Simulation summary

DFT-r2SCAN gives WAlBaNaO₆(101̄0) surface in P6₃mc (remark: may be polar) a surface energy σ of 1.33 J m⁻².
r2SCAN+rVV10 predicts that BiAgCu in P6₃/mmc has a density of 10.89 g/cc, a formation energy ΔEcp relative to the most competing phases of 274 meV/atom, a cohesive energy per atom of 3.01 eV atom⁻¹ and a total DOS at the Fermi energy of 0.32 per eV per atom.
DFT-r2SCAN gives Al₂ZnSiO₆ in Imma a magnetization M of 0.00 μB per atom.
DFT-r2SCAN predicts that K3SrF5 in Cmcm has a density of 2.86 g/cc, a formation energy ΔEcp relative to the most competing phases of 73 meV/atom and a cohesive energy per atom of 4.26 eV atom⁻¹.